DFT results

[TASK] La substituting for Al near the a-Al2O3/a-InGa3Zn2O8 interface, d = 0.4 Å from interface 1 into a-InGa3Zn2O8, local coordination 5 × O (remark: one site in one model; a metastable level in HSE06; includes a wider rearrangement of the stack; involves a charge at which the stack's own anions bond to each other; not converged with the cell's size): ε(+2/+1) − E_VBM, a-InGa3Zn2O8 = 1.24 eV
[HISS] N substituting for O near the a-HfO2/a-InGa3Zn2O8 interface, 0.6 Å into the a-InGa3Zn2O8 from interface 1 (remark: one site in one model; the glass itself may hold the carrier; includes a wider rearrangement of the stack; an unsure charge correction; the same calculation in HSE06 missed its lab check): ε(+5/+3) − E_VBM, a-InGa3Zn2O8 = 2.86 eV